Computed values

the transition state of the gas-phase reaction MoOF4 + SiH(OSiH3)3 → Mo(Si(OSiH3)3)(OH)F4 (singlet path; second reactant: a molecular model of a hydride; surface modeled: silica) was studied in ωB97X-D3(BJ), where its H-Si distance (breaking bond) equals 1.94 Å, its H-Si Mayer bond order (breaking bond) equals 0.19, its Mo-Si distance (forming bond) equals 2.73 Å, its Mo-Si Mayer bond order (forming bond) equals 0.65, its H-O distance (forming bond) equals 1.25 Å and its H-O Mayer bond order (forming bond) equals 0.41.